PBE0-D3(BJ) on r²SCAN+rVV10 geometries predicts that the reaction Si-O + NH3 → Si-NH2 + H-O of one molecule with one Si-O bond in amorphous SiO2 of low density (at one 1.63 Å bond picked as typical, with the attacked Si bonded to 4 O, and the leaving O to 2 Si at an angle of 127° to the bond) (remark: barely checked against measurements; the glass is a bond-switching model; probably about 0.2 eV too low, to judge by coupled cluster on molecules) has a transition-state energy relative to the gas-phase molecule and pristine glass of 1.90 eV.

RPBE//r²SCAN+rVV10 predicts that the etch step (*Si)2(*SiCl)SiCl + Br(g) → Si-Br-Si, with the radical bridging the two atoms whose bond has parted (Br• breaking the Si-Si dimer bond) on mono-Cl-terminated Si(100)-(2×1) (one Cl bonded to each dimer atom) (periodic surface cell, 1.18 nm² in area) (remark: r2SCAN+rVV10 missed its lab check on barriers; a barrierless path may exist; other bonds change too; semilocal DFT tends to lower or remove radicals' barriers; the path was followed in a higher electronic state; the saddle covers only part of the step; without the halogen atom's spin-orbit coupling) has a transition-state energy vs. reactants at infinite separation of 0.51 eV.